Calculated properties

In2GaAs3 (space group P21), neutral Ga-on-In antisite (site 2 of 2), 24-atom cell, from the pure elements; r²SCAN; formation energy: -0.06 eV
Ge4Si (space group C2/m), neutral Ge-on-Si antisite, 30-atom cell, Si-rich; optB88-vdW; formation energy: -0.08 eV